In2AlP2Sb (space group P-3m1), (11-20) facet, 7.6 Å film by PET-MAD-S 1.6 (machine-learned potential) → surface energy per unit area 0.3 J/m2
Ir2Cu (space group I4/mcm), (101) facet, 5.3 Å film by PET-MAD-S 1.6 (machine-learned potential) → surface energy per unit area 1.8 J/m2
Hg5SeTe4 (space group Cm), (010) facet, 9.1 Å film by PBE+D3(BJ) (remark: doubtful: it includes the strain energy of another functional's geometry) → surface energy per unit area 0.3 J/m2
CSi3 (space group R3m), (11-20) facet, 6.6 Å film by PET-OMat-S (machine-learned potential) → surface energy per unit area 0.9 J/m2
2H-metallic silver, (11-20) facet, 4.4 Å film by SCC-DFTB (tight binding) → surface energy per unit area 1.2 J/m2 [measured: Ag (Fm-3m): mean surface energy = 1.1 J/m² (at the melting point)]
Ni2MnGa (space group I4/mmm), (100) surface, 7.5 Å film by GGA-PBE (remark: doubtful: it includes the strain energy of another functional's geometry) → surface energy per unit area 1.7 J/m2
chalcopyrite copper indium disulfide (space group I-42d), (110) facet, 9.9 Å film by r²SCAN (remark: doubtful: it includes the strain energy of another functional's geometry) → surface energy per unit area 0.5 J/m2
Pb2SSe (space group P4mm), (110) facet, 15.3 Å film by DFT-LDA (remark: doubtful: it includes the strain energy of another functional's geometry) → surface energy per unit area 0.3 J/m2
CuPt-type InGaP2, (11-20) facet, 6.0 Å film by PET-MAD-S 1.6 (machine-learned potential) → surface energy per unit area 0.8 J/m2
B1 zirconium(III) nitride, (110) facet, 4.8 Å film by GGA-PBEsol → surface energy per unit area 3.0 J/m2
B2NP (space group R3m), (11-20) facet, 5.8 Å film by revPBE (remark: doubtful: it includes the strain energy of another functional's geometry) → surface energy per unit area -0.1 J/m2
Al3PAs2 (space group P3m1), (11-20) facet, 5.9 Å film by PET-OMAD-S+D3(BJ) (machine-learned potential) → surface energy per unit area 1.2 J/m2
anosovite-type tritantalum pentanitride, (001) facet, 5.2 Å film by r²SCAN (remark: doubtful: it includes the strain energy of another functional's geometry) → surface energy per unit area 2.1 J/m2
rutile tungsten(IV) oxide, (100) facet, 12.5 Å film by PET-OMAD-S (machine-learned potential) → surface energy per unit area 1.6 J/m2
titanium monosilicide (space group Cmmm), (010) facet, 12.6 Å film by GGA-PBE → surface energy per unit area 1.1 J/m2
HfO2 (space group P42/nmc), (100) surface, 5.3 Å film by SevenNet-0 (machine-learned potential) → surface energy per unit area 1.6 J/m2